Crystal & Space group & Case & Method & Remark & Result \\
\hline
Q³ α-cristobalite SiO2(101) surface (4.9 SiOH nm⁻²) & - & band of the bend of OH bonded to Si (one mode per cell) at the reacting site after the step O-H* + Hf(NEtMe)4 → O-Hf(NEtMe)3* + HNEtMe, A_cell = 1.6 nm² & r2SCAN+rVV10 & such values missed their lab check in r2SCAN+rVV10; the product may have lower forms & harmonic frequency ω 1209 1/cm \\
MeSO3H adsorbed on hydroxylated anatase TiO2(001), with 4.7 terminal OH per nm² & - & molecularly adsorbed at 0.78 per nm² & ωB97M-V//r2SCAN+rVV10 & not checked against measurements; the real surface's reconstruction is left out; at best metastable, as a reacted form is lower in r2SCAN+rVV10 & adsorption energy E_ads (negative = exothermic) -0.95 eV \\
Ta2N & P-31m, No. 162 & diffusion of interstitial F, fast-diffusion direction, parallel to the (001) plane & r2SCAN+rVV10 + harmonic transition-state theory on rescaled r2SCAN geometries and vibrations & not checked against measurements; most of the impurity would be trapped at vacancies, so a measured diffusivity would be lower; reaching this path from the most stable site may cost more & base-10 logarithm of the diffusivity D (m²/s) at 100 °C -19.2; base-10 logarithm of the diffusivity D (m²/s) at 400 °C -13.5; base-10 logarithm of the diffusivity D (m²/s) at 800 °C -10.9; activation energy for diffusion from the Arrhenius slope at 400 °C 0.95 eV; log₁₀[D₀/(m² s⁻¹)] at 400 °C -6.4 \\
4H-SiC & - & N_i defect, total magnetic moment 1 μB for q = 0 and 0 μB for q = -1, metastable configuration at q = 0 & r2SCAN + one-dimensional multiphonon theory with HSE06 coupling & such values missed their lab check badly, and real capture can be far faster & σn (direct multiphonon, 300 K, q = 0) 1.1e-14 cm² \\
atomic Cl adsorbed on bare β-Ga2O3(010) & - & coverage of 0.73 nm⁻² & r2SCAN+rVV10 & not checked against measurements; the gap nearly closes, so it's sensitive to the cell and method; the surface is metastable, as it has a lower form & adsorption energy E_ads (negative = exothermic) -2.77 eV; adsorption energy using one-half the total energy of free Cl2 as the zero -1.46 eV \\
diamond cubic Si & Fd-3m, No. 227 & Zn_Si-C_Si pair, charge -1, spin 1/2, about Cs symmetry, nucleus: Zn with 1 C at 2.12 Å and 3 Si at 2.42 to 2.53 Å, part of the defect, 2.51 Å from the atom with the most spin & PBEsol on HSE06 geometries & the isotropic part lacks core polarization & a_iso(⁶⁷Zn) -4.41 MHz; ⁶⁷Zn anisotropic hyperfine constant b (A∥ = a + 2b) 6.73 MHz \\
reaction MoF5* + BH2* → MoF4* + BH2F* on Mo(110) precovered with 23.2 B per nm² & - & lateral cell area: 1.12 nm² & harmonic transition-state theory on r2SCAN+rVV10//rev-vdW-DF2 & the same calculation in rev-vdW-DF2 missed its lab check on clean surfaces' barriers; a ligand has nearly left the adsorbed molecule; an adsorbed state may be short-lived; the barrier may be too low, as DFT didn't follow the whole path; only an estimate, as no saddle converged; further bonds break past the saddle & log10 of the forward rate constant in site⁻¹ s⁻¹ at 200 °C and unit coverages 4.5; log10 of the forward rate constant in site⁻¹ s⁻¹ at 300 °C and unit coverages 5.8; log10 of the forward rate constant in site⁻¹ s⁻¹ at 400 °C and unit coverages 6.7 \\
Pt2Si & I4/mmm, No. 139 & Pt_i defect & RPBE & the same calculation in r2SCAN missed its lab check on diffusion in compounds & basal-plane migration energy 0.81 eV; basal-plane diffusion activation energy Q, E_f + Em, stoichiometric composition at 300 °C 3.37 eV; activation energy for migration along [001] 0.81 eV; c-axis diffusion activation energy Q, E_f + Em, stoichiometric composition at 300 °C 3.37 eV \\
otherwise clean GaN(11-20) & - & reaction H2(g) + CH3* → H* + CH4(g) (exchange with a surface group; the molecule's H atom bonds to the surface group's C atom, and the rest of the molecule stays on the surface) at a surface Ga atom, a neighbouring N bears H, 1.14 nm² cell & RPBE//r2SCAN+rVV10 & not checked against measurements & saddle-point energy relative to the separated reactants 1.42 eV; reverse reaction barrier relative to the adsorbed product state 1.25 eV \\
gas-phase dissociative ionization e⁻ + Si(iPr)Cl3 → SiCl3 + iPr⁺ + 2 e⁻ & - & - & ωB97M-V//ωB97X-D3(BJ) & not checked against measurements & thermodynamic energy threshold E_thr at 0 K 11.03 eV \\
*CCHCHCHO → *CCHCHCO + *H over W(110) & - & - & r2SCAN+rVV10//rev-vdW-DF2 & the same calculation in rev-vdW-DF2 missed its lab check & energy barrier for the surface reaction from the adsorbed initial state 0.27 eV \\
Ir_4 on clean α-MoO3(010) & - & lowest-energy geometry found, no chemical reaction with the support & HSE06+D3(BJ)//r2SCAN+rVV10 & the same calculation in r2SCAN+rVV10 missed its lab check; rests on an intact structure that is metastable against reacting with the surface; the program warned about an electronic state & Eb = [n E_adatom/slab − E_cluster/slab − (n − 1) E_slab]/n 0.30 eV; per-atom atomisation energy of the adsorbed cluster into gas-phase atoms, leaving the clean slab 4.18 eV; E_frag (2 + 2 atoms, fragments adsorbed) 0.82 eV \\
chain-C6(ad) → 2 CCC(ad) on ruthenium (10-15) & - & chain-C6: a chain of bare carbon atoms & RPBE//rev-vdW-DF2 & not checked against measurements & energy of reaction with all species adsorbed separately -0.07 eV \\
substitutional Si on the N site (Si_N) in freestanding monolayer h-BN & - & - & r2SCAN+rVV10+SOC & the conduction band edge is a weakly bound state; such values missed their lab check & charge-state transition level (+/0) under the CBM 5.44 eV; charge-state transition level (0/-) under the CBM 2.51 eV \\
diamond-cubic Ge & - & Se_Ge defect, at the measured lattice, charge 0, atom: Ge with 3 Ge at 2.44 Å and 1 Se at 2.58 Å, 2.6 Å from the defect & r2SCAN ΔSCF & such values missed their lab check; one k-point can split like atoms by about 0.3 eV & initial-state contribution to the Ge 2p core-level shift relative to the perfect crystal 0.46 eV \\
t-ZrO2 (space group P42/nmc) with 3.12% Ge on cation sites and 1.56% uncompensated V_O per O site & - & relaxed lattice parameters and positions (zero stress), one Zr31GeO63 SQS, no configurational averaging & r2SCAN+rVV10 & this method missed its lab check & one third of the trace of the static dielectric tensor at fixed strain 44.6; smallest principal component of the clamped static dielectric tensor 19.5; median principal value of the static relative permittivity tensor, constant strain 56.4; largest eigenvalue of the static dielectric tensor at fixed strain 57.9 \\
additional lanthanum atom in the amorphous Si2N2O matrix & - & defect charge +1, EF at mid-gap, mean over cells (lowest-energy site in each) & DD-PBE0 on r2SCAN geometries & not checked against measurements; a learned potential made the glass; the guest binds to a flaw of the glass in some cells; the glass settled further in some cells & E_sol vs. isolated La atom -6.72 eV \\
zinc blende AlN co-doped with 8.33% Mg and 8.33% Zr on the cation sites & - & relaxed lattice parameters and positions (zero stress), one Al40Mg4Zr4N48 SQS, no configurational averaging & r²SCAN & not checked against measurements & energy referenced to the wurtzite polymorph 55.5 meV per formula unit \\
amorphous In-Ga oxide (In:Ga = 2:1) & - & In atom (bonded to 6 O; 2.75 Å from the defect) at interstitial H (charge +1; as a hydroxyl; nearest metals In at 2.5 Å, In at 2.6 Å, Ga at 2.6 Å, In at 2.6 Å and In at 2.7 Å) & r²SCAN & not checked against measurements; a learned potential made the glass; without the cell's charged background, about 0.2 eV higher per unit of positive charge; with the core hole its sign may differ & initial-state contribution to the In 1s binding energy shift from the average over In atoms in the defect-free film -0.45 eV; initial-state contribution to the In 1s binding energy shift, referenced to the same atom with no defect present 0.13 eV \\
the gas-phase dissociation SiMe2(OH)⁺ → SiMe2 + OH⁺ & - & - & ωB97M-V//ωB97X-D3(BJ) & not checked against measurements & dissociation energy at 0 K 11.14 eV \\
beta-MoB & - & r2SCAN-relaxed structure, c < a < b & HSE06 + Boltzmann transport with a constant relaxation time & the same calculation in r2SCAN missed its lab check on Hall coefficients for a constant mean free path & low-field ordinary Hall constant at 295 K for a field applied along the a direction (positive if hole-like) -0.704 ×10⁻¹⁰ m³/C; ordinary RH (B ∥ b, B → 0, 295 K) -0.795 ×10⁻¹⁰ m³/C; ordinary Hall coefficient R0 in the low-field limit (T = 295 K, H ∥ c, negative for electrons) -1.92 ×10⁻¹⁰ m³/C; ordinary ⟨RH⟩ (295 K, B → 0, orientation average) -1.14 ×10⁻¹⁰ m³/C \\
gas-phase silylation CoCp2 + SiH4 → Co(SiH3)Cp + CpH & - & - & ωB97X-D3(BJ) & - & entropy of activation at 298 K with respect to the free reactants (doublet channel, 1 bar standard state) -142.8 J/(mol K); zero-point energy correction to the activation enthalpy from separated reactants (doublet pathway) 5.0 kJ mol⁻¹ \\
hydroxylated monoclinic HfO2(-111) surface (2.3 terminal OH/nm², 2.3 bridging OH/nm²) & - & Mo atom (bonded to O and 4 Cl, and to O of the surface) of intact adsorbed MoOCl4, surface coverage 0.76 nm⁻² & r2SCAN on r2SCAN+rVV10 geometries & partly dissociated, with a bond stretched by over 18%; a bond of the surface opens; less sure, as electrons probably drifted into a level that the hole pulls down & final-state partial charge on Mo from Bader analysis, including the charge of the core hole 2.12 e; adsorbate Bader electron gain in the core-hole state (overstates charge transfer) 0.58 \\
α-Al2O3 & R-3c, No. 167 & As_Al defect, charge 0, atom: As with 6 O at 2.03 to 2.14 Å, part of the defect & HSE06 ΔSCF on r2SCAN geometries & such values missed their lab check & As 3d core-level shift with respect to As_Al in the +2 charge state -2.52 eV \\
Nb3Au2 & I4/mmm, No. 139 & r2SCAN lattice parameters and atomic positions & r2SCAN + Boltzmann transport with a constant relaxation time & this method missed its lab check on Hall coefficients for a constant mean free path & low-field ordinary Hall constant at 295 K for a field applied along the a direction (positive if hole-like) 2.28 ×10⁻¹⁰ m³/C; ordinary Hall coefficient R0 in the low-field limit (T = 295 K, H ∥ c, negative for electrons) 1.68 ×10⁻¹⁰ m³/C; ordinary ⟨RH⟩ (295 K, B → 0, orientation average) 2.08 ×10⁻¹⁰ m³/C \\
the second intermediate in the aqueous cleavage of the Si-Si bond of Si(OSiH3)3-SiH3 (a cluster model of silicon under its native oxide) by F⁻ & - & 3 further explicit waters, etchant at 1 mol/L, associative path; at this point: with the bond broken and a new group on the center & B3LYP-D4/C-PCM & - & silicon–silicon separation along the bond to the leaving group 4.106 Å; length of the new Si-F bond 1.607 Å; ∠(new ligand–central atom–leaving group) 168 ° \\
Ti5Si3 & P63/mcm & Zn migration by the vacancy mechanism, on Ti's site, paired with a vacancy of Ti & r²SCAN & this method missed its lab check & Q at fixed vacancy concentration 2.35 eV \\
one additional N atom incorporated in an amorphous WSi2 matrix & - & mean of per-cell values, equilibrium occupation probability of 0.5 for the minimum-energy site, ideal gaseous N2 & r²SCAN & not checked against measurements; a learned potential made the glass & log₁₀(P_gas/1 bar) at T = 25 °C -20.5; log₁₀(P_gas/1 bar) at T = 100 °C -14.5; log₁₀(P_gas/1 bar) at T = 400 °C -3.9 \\
monoclinic ordered Sc$_{0.125}$Al$_{0.875}$N & Cm & sodium-for-scandium substitution, ordered alloy & r²SCAN & this charge state isn't settled & Q_Bader(Na), q = +4 0.86 e; Q_Bader(Na), q = -2 0.80 e \\
gaseous RhMe3 & - & name: trimethylrhodium & ωB97M-V//ωB97X-D3(BJ) & - & Rh 4d weight in the excess-electron MO of the relaxed anion 58 %; C 2p weight in the excess-electron MO of the relaxed anion 31 %; C 2s weight in the excess-electron MO of the relaxed anion 4 %; excess-electron orbital RMS radius (optimised anion) 1.7 Å \\
gaseous SnCl3(OAc) & - & name: (acetato)trichlorotin & B2GP-PLYP-D3(BJ)//ωB97X-D3(BJ) & not checked against measurements & first vertical ionization energy 11.47 eV; adiabatic IP (cation undergoes rearrangement) 10.31 eV; vertical electron affinity EA_v 0.89 eV; adiabatic electron affinity 2.27 eV; anion vertical electron detachment energy (VEDE) 3.67 eV \\
gaseous SiCl2(NHMe2) & - & name: dichloro(dimethylamine)silicon & CCSD(T)//ωB97X-D3(BJ) & not checked against measurements & first vertical ionization energy 8.35 eV; adiabatic ionization energy 7.48 eV; electron affinity (adiabatic, anion in loosely held pieces) 0.37 eV; anion VDE (anion is a weakly bound complex of fragments) 2.60 eV \\